Simulation summary

[RPBE] HgCdSeTe (R3m) (remark: doubtful): shear modulus (Hill average) = 11.74 GPa, Young's modulus (Hill average) = 31.79 GPa, elastic constant C11 = 55.20 GPa, elastic constant C12 = 28.94 GPa, elastic constant C13 = 24.44 GPa, elastic constant C33 = 60.49 GPa
[GFN1-xTB (tight binding)] trigonal B3AlP3As (P3m1, trigonal): shear modulus (Hill average) = 79.00 GPa, Young's modulus (Hill average) = 194.7 GPa, elastic constant C11 = 236.6 GPa, elastic constant C12 = 56.12 GPa, elastic constant C13 = 49.48 GPa, elastic constant C33 = 313.1 GPa
[PET-MAD-S 1.6 (machine-learned potential)] tetragonal PtCd3Se3Te (P4/mmm, tetragonal): shear modulus (Hill average) = 27.44 GPa, Young's modulus (Hill average) = 73.28 GPa, elastic constant C11 = 136.4 GPa, elastic constant C12 = 38.88 GPa, elastic constant C13 = 41.18 GPa, elastic constant C33 = 152.4 GPa
[Tersoff (force field)] monoclinic GeSi9 (Cm, monoclinic): shear modulus (Hill average) = 52.69 GPa, Young's modulus (Hill average) = 133.5 GPa, Poisson's ratio (Hill average) = 0.267, Vickers hardness (empirical estimate) = 7.956 GPa, longitudinal speed of sound in a polycrystal = 7.884 km/s, transverse speed of sound in a polycrystal = 4.446 km/s